A Ga atom (bonded to 4 O; 3.56 Å from the defect) at an O vacancy with one H 3.0 Å away (charge -1; as H on metal; the missing O was bonded to 3 Ga; the metals nearest to the vacant site are Ga at 1.4 Å, Ga at 1.7 Å, Ga at 2.2 Å, Ga at 3.5 Å and Ga at 3.5 Å) in amorphous In-Ga oxide (In:Ga = 1:5) was studied in r2SCAN (remark: not checked against measurements; a learned potential made the glass; metals trap two of the electrons, and in HSE06 such forms are almost never as stable as charge +1; includes a lasting rearrangement of the glass; without the cell's charged background, about 0.2 eV higher per unit of positive charge; with the core hole its sign may differ), where its initial-state Ga 1s binding energy relative to the average for gallium in the defect-free film equals -0.23 eV and its change in the atom's initial-state Ga 1s binding energy on introducing the defect equals 0.00 eV.

Within r2SCAN, a Ga atom (bonded to 5 O; to 4 O without the defect; 2.64 Å from the defect) at interstitial H (charge -1; as a hydroxyl; nearest metals Zn at 2.5 Å, Ga at 2.5 Å, Ga at 2.6 Å, Zn at 2.9 Å and Ga at 3.1 Å) in In-Ga-Zn oxide (amorphous, 1:2:1 metal atomic ratio) (remark: not checked against measurements; a learned potential made the glass; it may ionize in a larger cell; metals trap two of the electrons, and in HSE06 such forms are almost never as stable as charge +1; includes a lasting rearrangement of the glass; without the cell's charged background, about 0.2 eV higher per unit of positive charge; with the core hole its sign may differ) is found to have an initial-state Ga 1s binding energy relative to the average for gallium in the defect-free film of -0.28 eV and a change in the atom's initial-state Ga 1s binding energy on introducing the defect of -0.38 eV.

A Ga atom (bonded to 5 O; 3.54 Å from the defect) at an O vacancy holding one H (charge +1; as H on metal; the missing O was bonded to 2 Ga and 1 Zn; nearest metals Ga at 1.6 Å, Zn at 2.3 Å, Ga at 2.8 Å, Ga at 2.8 Å and Ga at 3.2 Å) in amorphous gallium zinc oxide with an atomic Ga:Zn ratio of 5:1 was studied in r2SCAN (remark: not checked against measurements; a learned potential made the glass; without the cell's charged background, about 0.2 eV higher per unit of positive charge; with the core hole its sign may differ), where its initial-state Ga 1s binding energy relative to the average for gallium in the defect-free film equals -0.04 eV and its change in the atom's initial-state Ga 1s binding energy on introducing the defect equals 0.07 eV.

A Ga atom (bonded to 5 O; 3.45 Å from the defect) at an O vacancy (charge +2; the missing O was bonded to 2 In and 1 Ga; nearest metals In at 2.0 Å, In at 2.1 Å, Ga at 2.4 Å, In at 2.9 Å and Ga at 3.4 Å) in amorphous indium gallium oxide with an atomic In:Ga ratio of 2:1 was studied in r2SCAN (remark: not checked against measurements; a learned potential made the glass; includes a lasting rearrangement of the glass; without the cell's charged background, about 0.2 eV higher per unit of positive charge; with the core hole its sign may differ), where its initial-state Ga 1s binding energy relative to the average for gallium in the defect-free film equals -0.20 eV and its change in the atom's initial-state Ga 1s binding energy on introducing the defect equals -0.13 eV.

Within r2SCAN, a Ga atom (bonded to 4 O; 3.65 Å from the defect) at an O vacancy (charge +2; the missing O was bonded to 2 Ga and 1 Zn; nearest metals Zn at 2.2 Å, In at 2.5 Å, Ga at 2.7 Å, Ga at 3.0 Å and Zn at 3.2 Å) in In-Ga-Zn oxide (amorphous, 2:3:1 metal atomic ratio) (remark: not checked against measurements; a learned potential made the glass; without the cell's charged background, about 0.2 eV higher per unit of positive charge; with the core hole its sign may differ) is found to have an initial-state Ga 1s binding energy relative to the average for gallium in the defect-free film of 0.32 eV and a change in the atom's initial-state Ga 1s binding energy on introducing the defect of 0.07 eV.

Within r2SCAN, a Ga atom (bonded to 4 O; 3.52 Å from the defect) at an O vacancy holding two H (charge +2; as one H on metal and a hydroxyl; the missing O was bonded to 2 In and 1 Zn; nearest metals In at 1.8 Å, Zn at 2.5 Å, Zn at 2.7 Å, In at 2.8 Å and Zn at 3.2 Å) in In-Ga-Zn oxide (amorphous, 2:1:2 metal atomic ratio) (remark: not checked against measurements; a learned potential made the glass; the structure isn't a minimum in HSE06; includes a lasting rearrangement of the glass; without the cell's charged background, about 0.2 eV higher per unit of positive charge; with the core hole its sign may differ) is found to have an initial-state Ga 1s binding energy relative to the average for gallium in the defect-free film of 0.02 eV and a change in the atom's initial-state Ga 1s binding energy on introducing the defect of -0.07 eV.

Within r2SCAN, a Ga atom (bonded to 4 O; 2.38 Å from the defect) at interstitial H (charge +1; as a hydroxyl; nearest metals Zn at 2.3 Å, Ga at 2.4 Å, Zn at 2.5 Å, Ga at 2.7 Å and Ga at 3.2 Å) in amorphous gallium zinc oxide with an atomic Ga:Zn ratio of 2:1 (remark: not checked against measurements; a learned potential made the glass; includes a lasting rearrangement of the glass; without the cell's charged background, about 0.2 eV higher per unit of positive charge; with the core hole its sign may differ) is found to have an initial-state Ga 1s binding energy relative to the average for gallium in the defect-free film of 0.07 eV and a change in the atom's initial-state Ga 1s binding energy on introducing the defect of 0.27 eV.

A Ga atom (neighbours O at 1.80, 1.86 and 1.92 Å; H at 1.62 Å; nearest metal Zn at 2.89 Å; 1.6 Å from the defect) at an O vacancy holding two H (charge +2; as one H on metal and a hydroxyl; the missing O was bonded to 1 Ga and 3 Zn; nearest metals Ga at 1.6 Å, Zn at 2.1 Å, Zn at 2.1 Å, Zn at 2.6 Å and In at 3.4 Å) in amorphous In-Ga-Zn oxide (In:Ga:Zn = 1:3:6) was studied in r2SCAN (remark: not checked against measurements; a learned potential made the glass; without the cell's charged background, about 0.2 eV higher per unit of positive charge; with the core hole its sign may differ), where its initial-state Ga 1s binding energy relative to the average for gallium in the defect-free film equals 0.73 eV and its change in the atom's initial-state Ga 1s binding energy on introducing the defect equals 0.94 eV.

Within r2SCAN, a Ga atom (bonded to 4 O; 3.96 Å from the defect) at interstitial H (charge -1; as H on metal; nearest metals Zn at 1.6 Å, Ga at 1.7 Å, Zn at 3.0 Å, Ga at 3.2 Å and In at 3.3 Å) in amorphous InGaZnO4 (cooled at 3 K/ps) (remark: not checked against measurements; a learned potential made the glass; usually not the lowest form at this charge; without the cell's charged background, about 0.2 eV higher per unit of positive charge; with the core hole its sign may differ) is found to have an initial-state Ga 1s binding energy relative to the average for gallium in the defect-free film of 0.02 eV and a change in the atom's initial-state Ga 1s binding energy on introducing the defect of 0.04 eV.

A Ga atom (neighbours O at 1.85, 1.88, 1.96, 2.01 and 2.17 Å; nearest metal Ga at 3.03 Å; 1.77 Å from the defect) at an O vacancy (charge +2; the missing O was bonded to 3 Ga; nearest metals Ga at 1.8 Å, Ga at 2.5 Å, Ga at 2.5 Å, Ga at 2.5 Å and Ga at 3.1 Å) in glassy Ga2O3 was studied in r2SCAN (remark: not checked against measurements; a learned potential made the glass; includes a lasting rearrangement of the glass; without the cell's charged background, about 0.2 eV higher per unit of positive charge; with the core hole its sign may differ), where its initial-state Ga 1s binding energy relative to the average for gallium in the defect-free film equals 0.75 eV and its change in the atom's initial-state Ga 1s binding energy on introducing the defect equals 0.94 eV.

Within r2SCAN, a Ga atom (neighbours O at 1.79, 1.87, 1.99 and 2.24 Å; H at 1.63 Å; nearest metal Ga at 2.80 Å; 1.63 Å from the defect) at an O vacancy holding one H (charge +1; as H on metal; the missing O was bonded to 3 Ga; nearest metals Ga at 1.7 Å, Ga at 1.9 Å, Ga at 2.2 Å, In at 3.2 Å and Ga at 3.7 Å) in amorphous indium gallium oxide with an atomic In:Ga ratio of 1:2 (remark: not checked against measurements; a learned potential made the glass; includes a lasting rearrangement of the glass; without the cell's charged background, about 0.2 eV higher per unit of positive charge; with the core hole its sign may differ) is found to have an initial-state Ga 1s binding energy relative to the average for gallium in the defect-free film of 0.32 eV and a change in the atom's initial-state Ga 1s binding energy on introducing the defect of 0.51 eV.

Within r2SCAN, a Ga atom (bonded to 4 O; 3.98 Å from the defect) at interstitial H (charge -1; as H on metal; nearest metals Zn at 1.6 Å, Zn at 1.7 Å, Zn at 2.9 Å, Zn at 3.1 Å and Ga at 3.2 Å) in amorphous gallium zinc oxide with an atomic Ga:Zn ratio of 1:2 (remark: not checked against measurements; a learned potential made the glass; usually not the lowest form at this charge; without the cell's charged background, about 0.2 eV higher per unit of positive charge; with the core hole its sign may differ) is found to have an initial-state Ga 1s binding energy relative to the average for gallium in the defect-free film of 0.26 eV and a change in the atom's initial-state Ga 1s binding energy on introducing the defect of -0.02 eV.

Within r2SCAN, a Ga atom (bonded to 4 O; 3.81 Å from the defect) at an O vacancy holding one H (charge -1; as H on metal; the missing O was bonded to 2 Ga and 1 Zn; nearest metals Ga at 1.6 Å, Zn at 1.7 Å, Ga at 1.9 Å, Ga at 2.9 Å and Zn at 3.4 Å) in In-Ga-Zn oxide (amorphous, 1:3:2 metal atomic ratio) (remark: not checked against measurements; a learned potential made the glass; it may ionize in a larger cell; metals trap two of the electrons, and in HSE06 such forms are almost never as stable as charge +1; without the cell's charged background, about 0.2 eV higher per unit of positive charge; with the core hole its sign may differ) is found to have an initial-state Ga 1s binding energy relative to the average for gallium in the defect-free film of -0.14 eV and a change in the atom's initial-state Ga 1s binding energy on introducing the defect of -0.10 eV.

A Ga atom (bonded to 4 O; 3.34 Å from the defect) at an O vacancy holding one H (charge -1; as H on metal; the missing O was bonded to 2 Ga and 1 Zn; nearest metals Zn at 1.7 Å, Ga at 1.7 Å, Ga at 2.1 Å, Zn at 3.4 Å and Ga at 3.5 Å) in amorphous gallium zinc oxide with an atomic Ga:Zn ratio of 1:1 was studied in r2SCAN (remark: not checked against measurements; a learned potential made the glass; metals trap two of the electrons; without the cell's charged background, about 0.2 eV higher per unit of positive charge; with the core hole its sign may differ), where its initial-state Ga 1s binding energy relative to the average for gallium in the defect-free film equals 0.11 eV and its change in the atom's initial-state Ga 1s binding energy on introducing the defect equals -0.01 eV.

Within r2SCAN, a Ga atom (with a share of the trapped electrons; neighbours O at 1.88, 1.93 and 2.01 Å; nearest metal Zn at 2.54 Å; 1.52 Å from the defect) at an O vacancy (charge 0; the missing O was bonded to 1 In, 2 Ga and 1 Zn; nearest metals Ga at 1.5 Å, Zn at 1.8 Å, In at 2.3 Å, Ga at 2.8 Å and Zn at 3.1 Å) in In-Ga-Zn oxide (amorphous, 1:4:1 metal atomic ratio) (remark: not checked against measurements; a learned potential made the glass; with the core hole its sign may differ) is found to have an initial-state Ga 1s binding energy relative to the average for gallium in the defect-free film of 0.00 eV and a change in the atom's initial-state Ga 1s binding energy on introducing the defect of -0.18 eV.

A Ga atom (bonded to 4 O; 3.97 Å from the defect) at interstitial H (charge -1; as a hydroxyl; nearest metals Zn at 2.5 Å, Ga at 2.5 Å, Zn at 2.6 Å, Ga at 2.7 Å and Zn at 2.8 Å) in In-Ga-Zn oxide (amorphous, 1:1:2 metal atomic ratio) was studied in r2SCAN (remark: not checked against measurements; a learned potential made the glass; metals trap two of the electrons, and in HSE06 such forms are almost never as stable as charge +1; includes a lasting rearrangement of the glass; without the cell's charged background, about 0.2 eV higher per unit of positive charge; with the core hole its sign may differ), where its initial-state Ga 1s binding energy relative to the average for gallium in the defect-free film equals 0.23 eV and its change in the atom's initial-state Ga 1s binding energy on introducing the defect equals -0.14 eV.